Simulation summary

compound	symmetry	system	method	remark	result
(010)-oriented La2 Ni1 Sn4 surface	Amm2	d$_{slab}$ = 9.0 Å	HSE06 hybrid DFT	doubtful: it includes the strain energy of another functional's geometry	E$_{surf}$ 1.1 J/m2
As2 Rb3	C2/c	$\mathrm{V_{Rb}}^{×}$ (14-fold site), As-rich limit, 30-atom supercell	HSE06 hybrid DFT	doubtful: it includes the strain energy of another functional's geometry	energy of formation 0.3 eV
(10$\bar{1}$1)-oriented Ga3 Mg1 Pt3 surface	R$\bar{3}$	d$_{slab}$ = 11.0 Å	DFT (PBEsol)	-	E$_{surf}$ 1.4 J/m2
Bi2 Fe1	I4/mcm	-	r2SCAN meta-GGA	doubtful: it includes the strain energy of another functional's geometry	formation energy 0.4 eV/atom